First-principles data

- bare GaN (10-10) substrate, Pt atom (in C8H13Pt; bonded to 4 C, and to N and Ga of the surface) of reacted Pt(MeCp)Me3 (split into C8H13Pt (on Ga and N) and CH3 (on Ga)), coverage = 1.01/nm2: r2SCAN ΔSCF on r2SCAN+rVV10 geometries (remark: not checked against measurements; other products may be lower; less sure for a transition metal in a compound) core-level Pt 4f7/2 binding-energy shift (relative to Pt bonded to 8 C in gaseous Pt(MeCp)Me3) -0.99 eV, initial-state part of the Pt 4f7/2 shift (relative to Pt bonded to 8 C in gaseous Pt(MeCp)Me3) 0.65 eV, final-state (screening) part of the Pt 4f7/2 shift (relative to Pt bonded to 8 C in gaseous Pt(MeCp)Me3) -1.64 eV